DFT results

Task: estimate the optB86b-vdW result for Ni<sub>2</sub>SrTiZn in Amm2 ((001) in-plane biaxial strain of +1%).
Answer: density of states within about 0.2 eV of the Fermi energy 0.901 states/eV per atom

Q: What does SCAN give for AlBi2O6Ru in C2/m, No. 12?
A: The magnetic moment per atom is 0.00 Bohr magnetons per atom.